Calculated properties

At the DFT (r2SCAN) level, a (001)-oriented NiCu3 surface (No. 59) (12.9 Å slab) shows a surface energy of 1.74 J/m2.
According to hybrid DFT (HSE06), a (110)-oriented Au2Ag7Ga2 surface (No. 12) (9.3 Å slab) (remark: doubtful: it includes the strain energy of another functional's geometry) has a surface energy of 0.79 J/m2.
At the MACE-MPA-0 (machine-learned potential) level, a (110)-oriented Ta2AuAl surface (No. 123) (8.1 Å slab) shows a surface energy of 1.95 J/m2.
According to DFT-PBEsol, a (010)-oriented ordered InGaS0.5Te2.5 surface (No. 8) (8.3 Å slab) has a surface energy of 0.29 J/m2.